{"formula": "orthorhombic GeAs₂Te₄", "sg": "Pnma, No. 62", "xc": "r2SCAN+rVV10", "mean Bader basin volume (Ge) [Å³]": 21.6, "mean Bader basin volume (As) [Å³]": 21.6, "mean Bader basin volume (Te) [Å³]": 34.9}
{"formula": "orthorhombic Ba-Rh-Ga compound BaRhGa₂", "sg": "Cmcm, No. 63", "xc": "r²SCAN", "mean Bader basin volume (Ba) [Å³]": 27.9, "mean Bader basin volume (Rh) [Å³]": 22.8, "mean Bader basin volume (Ga) [Å³]": 20.9}
{"formula": "hexagonal Ho-Ga compound HoGa₃", "sg": "P6₃/mmc, No. 194", "xc": "r²SCAN", "mean Bader basin volume (Ho) [Å³]": 16.2, "mean Bader basin volume (Ga) [Å³]": 19.5}
{"formula": "monoclinic Ca-Ni-In compound CaNiIn", "sg": "C2/m, No. 12", "xc": "r²SCAN", "mean Bader basin volume (Ca) [Å³]": 14.9, "mean Bader basin volume (Ni) [Å³]": 20.1, "mean Bader basin volume (In) [Å³]": 30.5}
{"formula": "monoclinic cesium tin arsenide (CsSnAs)", "sg": "C2/m, No. 12", "xc": "r2SCAN+rVV10", "mean Bader basin volume (Cs) [Å³]": 36.3, "mean Bader basin volume (Sn) [Å³]": 29.8, "mean Bader basin volume (As) [Å³]": 35.5}
{"formula": "monoclinic CuBS₂", "sg": "P2₁, No. 4", "xc": "r²SCAN", "mean Bader basin volume (Cu) [Å³]": 13.0, "mean Bader basin volume (B) [Å³]": 4.3, "mean Bader basin volume (S) [Å³]": 22.9}
{"formula": "hexagonal Zr-Rh-Sn compound Zr₆RhSn₂", "sg": "P6̄2m, No. 189", "xc": "r²SCAN", "mean Bader basin volume (Zr) [Å³]": 18.3, "mean Bader basin volume (Rh) [Å³]": 26.6, "mean Bader basin volume (Sn) [Å³]": 30.4}
{"formula": "rhombohedral CmAlH₆", "sg": "R3̄m, No. 166", "xc": "r²SCAN", "mean Bader basin volume (Cm) [Å³]": 18.1, "mean Bader basin volume (Al) [Å³]": 4.4, "mean Bader basin volume (H) [Å³]": 8.0}